According to r²SCAN with a full core hole, an O atom (neighbours Ga at 1.86 Å (which has 4 O), In at 2.08 Å (5 O), In at 2.17 Å (6 O)) in amorphous phase of InGaZnO4 (3 K/ps quench) (defect-free, quenched sample 8, 1 eV broadening, energy scale calibrated to ZnO's measured peak) (remark: not checked against measurements; a learned potential made the glass) has an O K-edge XAS peak cross-section (1st of 2 peaks) of 0.97 Mb and an absolute height of the 2nd of 2 peaks in the oxygen K-edge absorption spectrum of 1.08 Mb.